Calculated properties

[PBEsol] Pb4SnS3Se2(010) surface (space group Imm2, No. 44), 11.9 Å film: valence band maximum below the vacuum level = 4.28 eV
[rev-vdW-DF2] HfTiS2Se2 (space group Pm, No. 6), ultrathin sheet, 1 layer: valence band maximum below the vacuum level = 5.66 eV
[r²SCAN] Na2PtS2(010) surface (space group Immm, No. 71), 16.5 Å film: valence band maximum below the vacuum level = 4.91 eV
[HSE06] SrGaAlSe4(101) surface (space group P4/nbm, No. 125), 7.2 Å film: valence band maximum below the vacuum level = 6.29 eV